Simulation summary

1. intermetallic Pd13Tl9 (P-3m1), neutral thallium vacancy (VTl) (site 2 of 3), 44-atom supercell, Tl-rich conditions: GAM (remark: doubtful: it includes the strain energy of another functional's geometry) formation energy E_f 0.93 eV
2. ordered Nb2BSn0.5Ge0.5 (P-6m2), neutral germanium vacancy (VGe), vs. pure elements, 32 atoms/cell: HSE06 hybrid DFT (remark: doubtful: it includes the strain energy of another functional's geometry) formation energy E_f 2.67 eV
3. intermetallic Cu8In3Sn (P3m1), neutral indium vacancy (VIn) (next to 12 Cu, 1 In and 3 Sn), vs. pure elements, 36 atoms/cell: DFT (PBEsol) formation energy E_f 0.37 eV
4. ordered Sn0.1Ge0.1Si0.8 (P1), neutral silicon self-interstitial (Si(i)), vs. pure elements, 30 atoms/cell: TM (remark: doubtful: it includes the strain energy of another functional's geometry) formation energy E_f 2.94 eV
5. manganese zinc chromium sulfide (MnZnCr4S8) (F-43m), neutral sulfur vacancy (VS) (next to 3 Cr and 1 Zn), vs. pure elements, 28 atoms/cell: rMS-RPBEl (remark: doubtful: it includes the strain energy of another functional's geometry) formation energy E_f 3.29 eV
6. tetragonal SrNbO3, neutral strontium vacancy (VSr), vs. pure elements, 40 atoms/cell: SevenNet-l3i5 (machine-learned potential) formation energy E_f 2.09 eV
7. intermetallic ZrNi2Zn3 (P6/mmm), neutral nickel-on-zinc antisite defect (NiZn), vs. pure elements, 36 atoms/cell: MACE-MPA-0 (machine-learned potential) formation energy E_f 0.02 eV
8. intermetallic MgScZn3 (P21/m), neutral magnesium-on-zinc antisite defect (MgZn) (3-fold site), vs. pure elements, 40 atoms/cell: r2SCAN meta-GGA formation energy E_f 0.92 eV
9. intermetallic Sr8ZnBi5 (I-4), neutral bismuth self-interstitial (Bi(i)), vs. pure elements, 28 atoms/cell: optPBE-vdW (remark: doubtful: it includes the strain energy of another functional's geometry) formation energy E_f -1.57 eV
10. calcium tantalum platinum silicide (Ca2TaPt3Si4) (P-4m2), neutral silicon vacancy (VSi) (site 2 of 3), vs. pure elements, 40 atoms/cell: DFT (PBEsol) formation energy E_f 1.68 eV
11. Hf4FeIr3 (I4/mmm), neutral Ir vacancy (8-fold site), 32-atom cell, from the pure elements: PET-OMat-S (machine-learned potential) formation energy E_f 2.79 eV
12. intermetallic V7Ru (Im-3m), neutral vanadium-on-ruthenium antisite defect, 32-atom supercell, Ru-rich conditions: r2SCAN+SOC (remark: doubtful: it includes the strain energy of another functional's geometry) formation energy E_f 1.51 eV
13. double perovskite Cs2NaInBr6, neutral cesium self-interstitial (Cs(i)), vs. pure elements, 30 atoms/cell: DFT (PBEsol) formation energy E_f -0.34 eV
14. Ba2AlTe4 (P21/m), neutral Te vacancy (site 2 of 3), 28-atom cell, from the pure elements: r2SCAN meta-GGA (remark: doubtful: the k-mesh, or the interpolation on it, may be too coarse) formation energy E_f 2.65 eV
15. In2PAs (Cc), neutral As-on-P antisite (site 2 of 2), 32-atom cell, from the pure elements: DFT-LDA (remark: doubtful: it includes the strain energy of another functional's geometry) formation energy E_f -0.04 eV
16. Ti2FeIr2CuAl2 (P-4m2), neutral titanium vacancy (VTi), vs. pure elements, 32 atoms/cell: HSE06 hybrid DFT (remark: doubtful: it includes the strain energy of another functional's geometry) formation energy E_f 3.73 eV